Computed values

| Formula | Space group | Case | Functional | Remark | Result |
|---|---|---|---|---|---|
| zinc-blende GaAs | F-43m | Ru on Ga's site, charge +1, no free-carrier scattering, 1e20 defects/cm³ | r2SCAN + T-matrix and Boltzmann transport | this method missed its lab check on dopants that give free carriers; the defect's scattering is probably a little low | lattice thermal conductivity at 300 K (with only the defect's force-constant change) 36.1 W/(m K) |
| 4H-carborundum | - | antimony substituting for carbon, 4H phase, C h-site, charge state 0, spin moment 1 μ_B per defect, defect density 1e20 cm^-3, averaged over crystal directions | r2SCAN + T-matrix and Boltzmann transport | this method missed its lab check; leaves out scattering by the defect's spin or reorientation | lattice thermal conductivity at 300 K (free paths limited by boundaries to 20 nm) 24.0 W/(m K); lattice thermal conductivity at 300 K (free paths limited by boundaries to 100 nm) 48.8 W/(m K); lattice thermal conductivity at 300 K (free paths limited by boundaries to 1000 nm) 77.0 W/(m K) |
| wurtzite zinc monoxide | - | silicon substituting for zinc, q = +2, defect density 1×10²⁰ cm⁻³, without phonon-carrier scattering, orientational average | r2SCAN + T-matrix and Boltzmann transport | this method missed its lab check on dopants that give free carriers; the defect's scattering is probably a little low | lattice thermal conductivity at 300 K (free paths limited by boundaries to 20 nm) 8.81 W/(m K); lattice thermal conductivity at 300 K (free paths limited by boundaries to 100 nm) 15.8 W/(m K); lattice thermal conductivity at 300 K (free paths limited by boundaries to 1000 nm) 25.2 W/(m K) |
| rock-salt magnesium monoxide | - | boron substituting for oxygen, 1E20 defects/cm3 of charge +3, B shifted off its lattice site (interstitial-like, adjacent vacancy), phonon scattering by carriers not included | PBEsol (partly with r2SCAN force constants) + T-matrix and Boltzmann transport | the same calculation in r2SCAN missed its lab check on dopants that give free carriers | lattice thermal conductivity at 300 K (with only the defect's mass change) 53.8 W/(m K) |
| carbon | Fd-3m, No. 227 | vanadium substitutional, charge state q = 0, spin S = 1/2, defect density 1×10²⁰ cm⁻³ | r2SCAN + T-matrix and Boltzmann transport | this method missed its lab check; leaves out scattering by the defect's spin or reorientation; rough, as its electronic state depends on the k-points | lattice thermal conductivity at 300 K (free paths limited by boundaries to 20 nm) 60.4 W/(m K); lattice thermal conductivity at 300 K (free paths limited by boundaries to 100 nm) 154 W/(m K); lattice thermal conductivity at 300 K (free paths limited by boundaries to 1000 nm) 274 W/(m K) |
| zinc-blende AlAs | F-43m | Sn on Al's site, charge +1, no free-carrier scattering, 1e20 defects/cm³ | PBEsol (partly with r2SCAN force constants) + T-matrix and Boltzmann transport | the same calculation in r2SCAN missed its lab check on dopants that give free carriers | lattice thermal conductivity at 300 K (with only the defect's mass change) 35.1 W/(m K) |
| wurtzite gallium mononitride | P63mc, No. 186 | oxygen interstitial, spin-1/2 defect with q = +1, phonon-electron scattering omitted, mean over crystal directions | HSE06 (partly with r2SCAN force constants) + T-matrix and Boltzmann transport | the same calculation in r2SCAN missed its lab check on dopants that give free carriers; the defect's scattering is probably a little low; leaves out scattering by the defect's spin or reorientation; from a small supercell, whose images affect the defect strongly | lattice thermal conductivity at 300 K (1e17 defects/cm³) 238 W/(m K); lattice thermal conductivity at 300 K (1e18 defects/cm³) 236 W/(m K); lattice thermal conductivity at 300 K (1e19 defects/cm³) 217 W/(m K); lattice thermal conductivity at 300 K (1e20 defects/cm³) 141 W/(m K); lattice thermal conductivity at 300 K (1e21 defects/cm³) 60.6 W/(m K) |
| IGZO | R3m, No. 160 | magnesium substituting for indium, ordered approximant, net defect charge -1 e, 1×10²⁶ defects/m³, e-ph scattering omitted | PBEsol (partly with r2SCAN force constants) + T-matrix and Boltzmann transport | the same calculation in r2SCAN missed its lab check on dopants that give free carriers; the defect's scattering is probably a little low; the real, disordered material conducts heat much less well | lattice thermal conductivity at 300 K (perpendicular to c) 23.3 W/(m K); lattice thermal conductivity at 300 K (along c) 17.6 W/(m K) |
| wurtzite aluminium nitride | - | antimony substituting for aluminum, 1 × 10²⁰ neutral defects per cubic centimeter | PBEsol (partly with r2SCAN force constants) + T-matrix and Boltzmann transport | the same calculation in r2SCAN missed its lab check | lattice thermal conductivity at 300 K (perpendicular to c) 91.6 W/(m K); lattice thermal conductivity at 300 K (along c) 93.7 W/(m K) |
| c-boron nitride | - | molybdenum substituting for boron, defect conc. 1E20/cm3, q = +1, 2 unpaired e⁻, excl. free-carrier scattering | r2SCAN + T-matrix and Boltzmann transport | this method missed its lab check on dopants that give free carriers; the defect's scattering is probably a little low; leaves out scattering by the defect's spin or reorientation | lattice thermal conductivity at 300 K (free paths limited by boundaries to 20 nm) 56.1 W/(m K); lattice thermal conductivity at 300 K (free paths limited by boundaries to 100 nm) 136 W/(m K); lattice thermal conductivity at 300 K (free paths limited by boundaries to 1000 nm) 227 W/(m K) |
| baddeleyite-type hafnium dioxide | - | vanadium substituting for hafnium, q = +1, without phonon-carrier scattering, orientational average | PBEsol (partly with r2SCAN force constants) + T-matrix and Boltzmann transport | the same calculation in r2SCAN missed its lab check on dopants that give free carriers; the defect's scattering is probably a little low; the host's anharmonic force constants fit less well than usual | lattice thermal conductivity at 300 K (1e17 defects/cm³) 13.1 W/(m K); lattice thermal conductivity at 300 K (1e18 defects/cm³) 13.1 W/(m K); lattice thermal conductivity at 300 K (1e19 defects/cm³) 12.9 W/(m K); lattice thermal conductivity at 300 K (1e20 defects/cm³) 11.3 W/(m K); lattice thermal conductivity at 300 K (1e21 defects/cm³) 6.55 W/(m K) |
| beta-Si3N4 | P63/m | Zr on Si's site, neutral, 1e20 defects/cm³, averaged over directions | r2SCAN + T-matrix and Boltzmann transport | this method missed its lab check; may not be converged in the phonon mesh; this method makes the pure crystal's conductivity far too high | lattice thermal conductivity at 300 K (free paths limited by boundaries to 20 nm) 16.7 W/(m K); lattice thermal conductivity at 300 K (free paths limited by boundaries to 100 nm) 28.8 W/(m K); lattice thermal conductivity at 300 K (free paths limited by boundaries to 1000 nm) 43.0 W/(m K) |
| zinc-blende boron monophosphide | - | molybdenum substituting for boron, q = -1, without phonon-carrier scattering | r2SCAN + T-matrix and Boltzmann transport | this method missed its lab check on dopants that give free carriers | lattice thermal conductivity at 300 K (1e17 defects/cm³) 465 W/(m K); lattice thermal conductivity at 300 K (1e18 defects/cm³) 424 W/(m K); lattice thermal conductivity at 300 K (1e19 defects/cm³) 304 W/(m K); lattice thermal conductivity at 300 K (1e20 defects/cm³) 135 W/(m K); lattice thermal conductivity at 300 K (1e21 defects/cm³) 41.6 W/(m K) |
| wurtzite indium mononitride | P63mc, No. 186 | vacancy on In's site, q = -3, without phonon-carrier scattering, orientational average | r2SCAN + T-matrix and Boltzmann transport | this method missed its lab check on dopants that give free carriers; the defect's scattering is probably a little low; a lower structure may have been missed; this charge state may not be the stable one | lattice thermal conductivity at 300 K (1e17 defects/cm³) 117 W/(m K); lattice thermal conductivity at 300 K (1e18 defects/cm³) 112 W/(m K); lattice thermal conductivity at 300 K (1e19 defects/cm³) 81.5 W/(m K); lattice thermal conductivity at 300 K (1e20 defects/cm³) 32.7 W/(m K) |
| α-Al2O3 | R-3c | interstitial Cu, charge +1, no free-carrier scattering, 1e20 defects/cm³, averaged over directions | r2SCAN + T-matrix and Boltzmann transport | this method missed its lab check on dopants that give free carriers; the defect's scattering is probably a little low; rough, as an atom is too loosely held to be harmonic | lattice thermal conductivity at 300 K (with only the defect's force-constant change, as if it had no mass) 30.6 W/(m K) |
| zinc-blende boron monoarsenide | - | chlorine substituting for arsenic, neutral charge state, spin moment 2 μ_B, defect density 1×10²⁰ cm⁻³ | HSE06 (partly with r2SCAN force constants) + T-matrix and Boltzmann transport | the same calculation in r2SCAN missed its lab check; leaves out scattering by the defect's spin or reorientation; from a small supercell, whose images affect the defect strongly | lattice thermal conductivity at 300 K (free paths limited by boundaries to 20 nm) 18.3 W/(m K); lattice thermal conductivity at 300 K (free paths limited by boundaries to 100 nm) 44.6 W/(m K); lattice thermal conductivity at 300 K (free paths limited by boundaries to 1000 nm) 78.8 W/(m K) |
| aluminium antimonide | F-43m, No. 216 | hydrogen substituting for antimony, 1E20 defects/cm3 of charge -2, H shifted off its lattice site (interstitial-like, adjacent vacancy), phonon scattering by carriers not included | r2SCAN + T-matrix and Boltzmann transport | this method missed its lab check on dopants that give free carriers; rough, as an atom is too loosely held to be harmonic | lattice thermal conductivity at 300 K (with only the defect's mass change) 31.0 W/(m K) |
| zinc-blende GeSi | F-43m | Ta on Ge's site, ordered model, charge -1, 2 unpaired electrons, no free-carrier scattering, 1e20 defects/cm³ | HSE06 (partly with r2SCAN force constants) + T-matrix and Boltzmann transport | the same calculation in r2SCAN missed its lab check on dopants that give free carriers; leaves out scattering by the defect's spin or reorientation; from a small supercell, whose images affect the defect strongly; the real, disordered material conducts heat much less well | lattice thermal conductivity at 300 K (free paths limited by boundaries to 20 nm) 7.26 W/(m K); lattice thermal conductivity at 300 K (free paths limited by boundaries to 100 nm) 13.7 W/(m K); lattice thermal conductivity at 300 K (free paths limited by boundaries to 1000 nm) 22.3 W/(m K) |
| monoclinic gallia | - | arsenic substituting for oxygen, 1×10²⁰ cm⁻³ defects of charge +1 on threefold O sites shared by two Ga-centered tetrahedra, ignoring phonon scattering by free carriers, mean over all directions | r2SCAN + T-matrix and Boltzmann transport | this method missed its lab check on dopants that give free carriers; the defect's scattering is probably a little low | lattice thermal conductivity at 300 K (free paths limited by boundaries to 20 nm) 4.97 W/(m K); lattice thermal conductivity at 300 K (free paths limited by boundaries to 100 nm) 7.54 W/(m K); lattice thermal conductivity at 300 K (free paths limited by boundaries to 1000 nm) 11.2 W/(m K) |
| c-elemental silicon | - | carbon interstitial, charge-neutral | HSE06 (partly with r2SCAN force constants) + T-matrix and Boltzmann transport | the same calculation in r2SCAN missed its lab check; rough, as its electronic state depends on the k-points; rough, as an atom is too loosely held to be harmonic | lattice thermal conductivity at 300 K (1e17 defects/cm³) 173 W/(m K); lattice thermal conductivity at 300 K (1e18 defects/cm³) 166 W/(m K); lattice thermal conductivity at 300 K (1e19 defects/cm³) 133 W/(m K); lattice thermal conductivity at 300 K (1e20 defects/cm³) 68.5 W/(m K) |
| zinc-blende indium monophosphide | F-43m, No. 216 | tantalum substituting for indium, charge state +2, free-carrier scattering neglected, defect concentration 1 × 10²⁰ cm⁻³ | HSE06 (partly with r2SCAN force constants) + T-matrix and Boltzmann transport | the same calculation in r2SCAN missed its lab check on dopants that give free carriers; the defect's scattering is probably a little low; from a small supercell, whose images affect the defect strongly | lattice thermal conductivity at 300 K (with only the defect's force-constant change) 27.0 W/(m K) |
| zinc-blende gallium monophosphide | F-43m, No. 216 | tin substituting for gallium, q = +1, without phonon-carrier scattering | HSE06 (partly with r2SCAN force constants) + T-matrix and Boltzmann transport | the same calculation in r2SCAN missed its lab check on dopants that give free carriers; the defect's scattering is probably a little low | lattice thermal conductivity at 300 K (1e17 defects/cm³) 114 W/(m K); lattice thermal conductivity at 300 K (1e18 defects/cm³) 112 W/(m K); lattice thermal conductivity at 300 K (1e19 defects/cm³) 100 W/(m K); lattice thermal conductivity at 300 K (1e20 defects/cm³) 62.3 W/(m K); lattice thermal conductivity at 300 K (1e21 defects/cm³) 27.7 W/(m K) |
| zinc-blende InAs | F-43m | Sb on As's site, neutral, 1e20 defects/cm³ | HSE06 (partly with r2SCAN force constants) + T-matrix and Boltzmann transport | the same calculation in r2SCAN missed its lab check | lattice thermal conductivity at 300 K (free paths limited by boundaries to 20 nm) 3.24 W/(m K); lattice thermal conductivity at 300 K (free paths limited by boundaries to 100 nm) 7.14 W/(m K); lattice thermal conductivity at 300 K (free paths limited by boundaries to 1000 nm) 14.7 W/(m K) |